DFT results

Calculations on the gas-phase reaction TaI5 + PH3 → Ta(PH2)I4 + HI with ωB97X-D3(BJ) yield an entropy change from separated reactants to the transition state on the singlet potential energy surface at 298 K and 1 bar of -149.7 J/(mol K) and a ZPE correction to the singlet barrier height measured from the isolated reactants of -0.8 kJ mol⁻¹.